## CdZn2As2 (P42/nmc)
r2SCAN+rVV10 results
magnetic moment per atom: 0.00 μB per atom

## SeTe (C2/m, no. 12)
r2SCAN+rVV10 results
magnetic moment per atom: 0.00 μB per atom

## HfNb3 (Fm-3m, no. 225)
DFT-r2SCAN results
magnetic moment per atom: 0.00 μB per atom

## Ni3O7Zn (R-3, no. 148)
r2SCAN+U results
magnetic moment per atom: 0.00 μB per atom

## Ba2MgAsP (Cmc21)
r2SCAN+rVV10 results
magnetic moment per atom: 0.00 μB per atom

## BiIn2Se4 (Imma)
r2SCAN+rVV10 results
magnetic moment per atom: 0.00 μB per atom

## BaCu2KSb2 (P-3m1, no. 164)
r2SCAN+rVV10 results
magnetic moment per atom: 0.00 μB per atom

## MoNd2O6 (C2/c, no. 15)
DFT-r2SCAN results
remark: 4f moments left out
magnetic moment per atom: 0.00 μB per atom

## As10Be9CuLuMn4 (Cm, no. 8)
DFT-r2SCAN results
magnetic moment per atom: 0.00 μB per atom

## Cu2HfMgO4 (C2/m, no. 12)
r2SCAN+U results
magnetic moment per atom: 0.00 μB per atom

## B2MoO6Sc (R-3, no. 148)
DFT-HSE06 results
magnetic moment per atom: 0.00 μB per atom

## RhIr3O8 (Cmmm)
DFT-r2SCAN results
magnetic moment per atom: 0.00 μB per atom

## BeCaMg18SSe19 (P3m1, no. 156)
r2SCAN+rVV10 results
magnetic moment per atom: 0.00 μB per atom

## MoO6W (P21/c, no. 14)
r2SCAN+U results
magnetic moment per atom: 0.00 μB per atom

## Cl14Co7O24Si12 (P-3, no. 147)
r2SCAN+U+rVV10 results
remark: the magnetic order is undecided
magnetic moment per atom: 0.37 μB per atom

## Si2TiV4W (P-4m2, no. 115)
DFT-r2SCAN results
magnetic moment per atom: 0.00 μB per atom

## Y2Th2N3 (R-3m)
DFT-r2SCAN results
remark: the magnetic order is undecided
magnetic moment per atom: 0.12 μB per atom

## GeSi7C8 (P3m1)
DFT-HSE06 results
magnetic moment per atom: 0.00 μB per atom

## 2H-silver cobaltite
r2SCAN+U results
magnetic moment per atom: 0.00 μB per atom

## C4CrTi3 (P63/mmc, no. 194)
DFT-r2SCAN results
magnetic moment per atom: 0.00 μB per atom

## La2GaAlO6 (R-3)
DFT-HSE06 results
magnetic moment per atom: 0.00 μB per atom

## AcNb2O6 (P4/mmm, no. 123)
DFT-r2SCAN results
remark: the magnetic order is undecided
magnetic moment per atom: 0.05 μB per atom

## N4YZr4 (I4/m, no. 87)
r2SCAN+rVV10 results
magnetic moment per atom: 0.00 μB per atom

## Hf2V3Si (R-3m)
DFT-r2SCAN results
magnetic moment per atom: 0.00 μB per atom